[r2SCAN+rVV10] interface between ruthenium(0001) and polar orthorhombic hafnia-structured zirconia(110): interfacial distance = 1.87 angstrom